DFT results

RPBE//rev-vdW-DF2 gives the reaction Ru(cymene)(chd)* → Ru(cyclo[CH2CHCHCHCHCH])(cymene)* + H* on Ru(0001) precovered with 7.5 O per nm² (1.59 nm² cell, chd: 1,3-cyclohexadiene, cymene: p-cymene) (remark: it binds differently on the clean surface) an energy of the transition state less that on the clean surface, both relative to the gas of 0.21 eV.

r²SCAN+rVV10//rev-vdW-DF2 predicts that the reaction TiCpCl3* → Ti(cyclo[CCHCHCHCH])Cl3* + H* on Al-terminated γ-TiAl(110) precovered with 17.5 Al per nm² (1.37 nm² cell) (remark: the same calculation in rev-vdW-DF2 missed its lab check on clean surfaces' barriers; the barrier may be too low, as DFT didn't follow the whole path; the saddle is mainly another motion than the bond's breaking; the slab's lower magnetic state isn't used; it binds differently on the clean surface) has an energy of the transition state less that on the clean surface, both relative to the gas of -0.11 eV.

RPBE//rev-vdW-DF2 gives the reaction Rh(EtCp)(chd)* → Rh(EtCp)* + chd* on Rh(111) precovered with 10.2 H per nm² (1.57 nm² cell, chd: 1,3-cyclohexadiene) (remark: DFT didn't follow the whole path; it binds differently on the clean surface) an energy of the transition state less that on the clean surface, both relative to the gas of 0.82 eV.

rev-vdW-DF2 predicts that N2H4* → 2 NH2* on Cl-precovered Ir(111) (7.8 Cl/nm²) (1.03 nm² cell) (remark: this method missed its lab check on clean surfaces' barriers; the search may have missed a lower arrangement of the layer; the saddle is mainly another motion than the bond's breaking) has an energy of the transition state less that on the clean surface, both relative to the gas of 0.37 eV.